Computed values

* CdTe (cadmium telluride), (110) surface: band alignment (HSE06, as a correction to r2SCAN+rVV10) lower of the electron and hole barrier heights from silicon calculated with HSE06 0.18 eV, HSE06 hole injection barrier from silicon at the most stable surface 0.26 eV, HSE06 conduction-band discontinuity ΔEC at the lowest-energy face with respect to silicon 0.18 eV